DFT results

Q: What does PBEsol give for an atomically thin sheet of lead bromide (PbBr₂)?
A: The electron affinity is 4.25 eV.

Q: What does PBEsol give for an atomically thin sheet of MgGeI₄?
A: The electron affinity is 3.39 eV.

Task: estimate the LDA result for a sheet of Mo2SSe3 (+3.2% uniaxial strain along a shortest lattice vector) (remark: doubtful).
Answer: electron affinity 3.90 eV

Q: What does PBEsol give for a sheet of Sn2SSe?
A: The electron affinity is 3.38 eV.

Task: estimate the PW91 result for an atomically thin sheet of In₂SeS (remark: doubtful).
Answer: electron affinity 4.77 eV

Q: What does PBE+D3(BJ) give for a sheet of Bi2Se2Te (+1.5% biaxial strain in its plane)?
A: The electron affinity is 4.95 eV.

Task: estimate the HSE06@PBE result for an atomically thin sheet of Sb₄Se₃Te₃ (both in-plane lattice constants changed by +3%) (remark: doubtful).
Answer: electron affinity 4.45 eV

Task: estimate the PBE0@PBE result for an atomically thin sheet of BiSb₃S₆ (in-plane uniaxial ε = +1%, ⊥ shortest lattice translation) (remark: doubtful).
Answer: electron affinity 3.28 eV

Task: estimate the HSE06 result for a sheet of Bi2Al2As3I3 (remark: doubtful).
Answer: electron affinity 4.08 eV

Q: What does SCAN give for an atomically thin sheet of GeSb₂Se₄ (remark: doubtful)?
A: The electron affinity is 4.74 eV.

Q: What does PBE give for a sheet of Hf2SnS3Se3?
A: The electron affinity is 5.50 eV.

Q: What does PBEsol give for an atomically thin sheet of H₂CdO₂?
A: The electron affinity is 2.09 eV.

Task: estimate the r2SCAN result for a sheet of AlOCl (on the lattice of FeOCl).
Answer: electron affinity 2.39 eV

Q: What does SCAN give for a sheet of ScBiSb2Se2Te4 (remark: doubtful)?
A: The electron affinity is 4.64 eV.

Task: estimate the HSE06 result for a sheet of HfZrTiSe6 (remark: doubtful: the step to a band edge, which was taken from another method's bands, may not hold here).
Answer: electron affinity 4.98 eV

Task: estimate the HSE06@PBE result for an atomically thin sheet of CdSn₃O₄ (remark: doubtful).
Answer: electron affinity 2.44 eV

Task: estimate the HSE06 result for an atomically thin sheet of SnGeRhVTe₆ (both in-plane lattice constants changed by +1.2%) (remark: doubtful).
Answer: electron affinity 4.26 eV

Q: What does WC give for an atomically thin sheet of germanium selenide (GeSe)?
A: The electron affinity is 3.44 eV.

Q: What does PBEsol+SOC give for a sheet of SnSiS2Se2 (+2.4% biaxial strain in its plane) (remark: doubtful)?
A: The electron affinity is 5.73 eV.

Q: What does r2SCAN give for an atomically thin sheet of tin diselenide (SnSe₂) (in-plane uniaxial ε = +2.4%, ⊥ shortest lattice translation)?
A: The electron affinity is 5.43 eV.

Q: What does r2SCAN give for a sheet of Sc2Te3 (+2% uniaxial strain along a shortest lattice vector)?
A: The electron affinity is 4.72 eV.

Q: What does MS2 give for an atomically thin sheet of InSbTe₃ (both in-plane lattice constants changed by +3.2%) (remark: doubtful)?
A: The electron affinity is 4.99 eV.

Q: What does PBE give for a sheet of MoSeTe (remark: doubtful)?
A: The electron affinity is 4.22 eV.

Q: What does PBEsol give for an atomically thin sheet of HfZrN₂Br₂ (uniaxial strain of +6% in the sheet plane, transverse to the shortest primitive vector, no Poisson relaxation)?
A: The electron affinity is 4.60 eV.

Task: estimate the r2SCAN+rVV10 result for an atomically thin sheet of PtZrS₄ (cell parameters taken from HfZrS₄).
Answer: electron affinity 4.98 eV

Task: estimate the PBE result for a sheet of GeSb2Te4 (+1% uniaxial strain along a shortest lattice vector).
Answer: electron affinity 4.21 eV

Task: estimate the PBEsol result for an atomically thin sheet of indium(III) bromide (InBr₃).
Answer: electron affinity 4.23 eV

Task: estimate the PBEsol result for an atomically thin sheet of titanium diselenide (TiSe₂).
Answer: electron affinity 5.66 eV

Q: What does rev-vdW-DF2 give for an atomically thin sheet of GeInSbSe₄ (cell parameters taken from GeBiSbSe₄) (remark: doubtful)?
A: The electron affinity is 5.41 eV.

Task: estimate the PBE0@PBE result for an atomically thin sheet of molybdenum dioxide (MoO₂).
Answer: electron affinity 4.90 eV

Task: estimate the PW91 result for an atomically thin sheet of In₄TeS₃ (both in-plane lattice constants changed by +1%) (remark: doubtful).
Answer: electron affinity 3.96 eV

Task: estimate the PBEsol result for an atomically thin sheet of PbSb₂Te₄.
Answer: electron affinity 4.34 eV